Simulation summary

crystal; case; theory; remark; product complex (PC) electronic energy relative to infinitely separated reactants [kJ/mol]
Si-O bond cleavage in Si(OH)₃-OH by H₃PO₄ in aqueous solution; cluster-continuum, 1 added explicit waters, etchant at 1 M, addition–elimination via an adduct; ωB97M-V/SMD//B3LYP-D4; this method missed its lab check; -56.6
the aqueous cleavage of the Si-N bond of Si(CH2SiH3)(OH)2-NHSiH3 (a cluster model of SiCN) by HO2⁻ (keeping its O-O bond); 3 further explicit waters, etchant at 1 mol/L, associative path; ωB97M-V/SMD//B3LYP-D4; this method missed its lab check; -81.6
the aqueous cleavage of the Si-N bond of Si(OSiH3)3-NHSiH3 (a cluster model of silicon oxynitride) by F⁻ with NH4⁺; 3 further explicit waters, etchant at 1 mol/L, its parts already together, associative path; ωB97M-V/SMD//B3LYP-D4; this method missed its lab check; -84.8
aqueous cleavage of the Zn-O bond of Zn(OH)(H2O)2-OGa(OH)2(H2O) (a cluster model of an oxide of In, Ga, Zn or Sn, such as IGZO or ITO) by H2O2 (keeping its O-O bond); 3 additional explicit waters, etchant concentration 1 mol/L, via initial coordination of the entering group to the metal; ωB97M-V/SMD//B3LYP-D4; "this method missed its lab check; includes the metal's uptake of water; the metal may hold too few waters; forms with a further bridge, which can be much lower, were left out"; -61.2